DFT results

formula; symmetry; system; method; remark; result
monoclinic K2CrO3; C2/c, monoclinic; -; r2SCAN; the magnetic order is undecided; magnetization M 0.33 μB per atom
Y7ZrNb8O32; P1; -; r2SCANh; the magnetic order is undecided; magnetization M 0.02 μB per atom
orthorhombic Zr3WN6; Cmc21, orthorhombic; -; G0W0 with spin-orbit coupling; -; computed electronic band gap 2.52 eV
Sc3AlC2; P63/mmc; -; r2SCAN; -; "shear modulus 41 GPa; Young modulus 106 GPa"
LiGaSi2O6; C2/c; (110) surface; r2SCAN; -; "χ (semilocal DFT) 3.12 eV; IE (semilocal DFT) 8.46 eV"
orthorhombic Zr3Fe4Si4; Immm, orthorhombic; (015) slab; r2SCAN+rVV10; -; surface energy γ 2.33 J/m²
monoclinic ordered Sc2Se0.5S2.5; C2/m, monoclinic; Se vacancy; a hydrogen-like model (on r2SCAN's band mass); a hydrogen-like estimate; "HSE06 donor ionization energy 0.02 eV; HSE06 depth of the defect's deepest level from the nearer band edge 0.07 eV"
Ba2HfS4; I4/mmm; gap: G0W0, wavelength: 589, thickness: 500; r2SCAN with independent particles and G0W0's gap; -; "variation of the optical absorption onset with polarisation 0.94 eV; α at λ = 589 nm 0.00 per μm; maximum theoretical power conversion efficiency (PCE) of a solar absorber layer 500 nm thick 10.8 %; IPA optical dielectric constant 5.67"
rhombohedral Y2(SO4)3; R-3c, rhombohedral; -; HSE06; -; computed electronic band gap 7.78 eV
sulvanite Cu3NbS4; -; -; r2SCAN; -; formation enthalpy -0.72 eV atom⁻¹
PtBiSb; P213; -; r2SCAN+rVV10; -; "calculated density 12.08 g/cm^3; ΔE vs. competing phases 10 meV atom⁻¹; cohesive energy per atom 4.18 eV atom⁻¹; total DOS at the Fermi energy 0.18 per eV per atom"
triclinic Ca8Mn8AlSi7O32; P1, triclinic; -; HSE06; -; V/N 12.8 A^3/atom
orthorhombic Sm2Pd5Cu5; Pmmm, orthorhombic; (001) slab; r2SCAN; -; surface energy γ 1.53 J/m²
CaZrAs2; R-3m; (10-14) surface; r2SCAN; -; WF 4.11 eV
TaFePd6; P4/mmm; -; r2SCAN; -; "largest atom-resolved magnetic moment 3.59 μ_B; saturation magnetization 0.00 T; abs(P(EF)) 0.00 %; E(lowest non-FM order) − E(FM) -43 meV per magnetic atom"
rhombohedral ordered MgSe0.75S0.25; R3m, rhombohedral; -; DD-r2SCANH with spin-orbit coupling; -; computed electronic band gap 4.56 eV
orthorhombic MgSiN2; -; (100) slab; the study of adsorption in HSE06 (starting from r2SCAN's structures); -; "energy of oxygen adsorption with the Heyd–Scuseria–Ernzerhof (HSE06) functional 1.40 eV; energy of sulfur adsorption with the Heyd–Scuseria–Ernzerhof (HSE06) functional -0.50 eV; E_ads(O) − E_ads(S) (HSE06) 1.90 eV"
Sc12MgCo5; Immm; (101) surface; r2SCAN; perhaps lowered by a distortion; surface energy γ 1.36 J/m²
Eu2CuH6; Fm-3m; -; r2SCAN; -; "calculated density 6.55 g/cm^3; ΔE vs. competing phases 71 meV atom⁻¹; cohesive energy per atom 2.90 eV atom⁻¹; total DOS at the Fermi energy 0.39 per eV per atom"
tetragonal NbNi12Ga3; P4/mmm, tetragonal; (113) slab; r2SCAN; -; surface energy γ 2.19 J/m²
monoclinic La2Ni15In11; Cm, monoclinic; -; r2SCAN; -; V/N 16.3 A^3/atom
AgMg2AlSe4; I-42m; -; HSE06; -; magnetization M 0.00 μB per atom
monoclinic Sc2NiGe; P21/m, monoclinic; (100) slab, without spin polarization; r2SCAN; -; WF 3.29 eV
tetragonal SrCdGa3; I-4m2, tetragonal; -; r2SCAN+rVV10; -; "elongation of the Wulff shape 1.08; flatness of the Wulff polyhedron 1; proportion of the equilibrium particle surface occupied by the dominant facet type 42 %; weighted surface energy γ̄ (Wulff shape) 0.97 J/m²; 5 nm particle formation energy -0.275 eV atom⁻¹; Wadell sphericity of the Wulff polyhedron 0.96"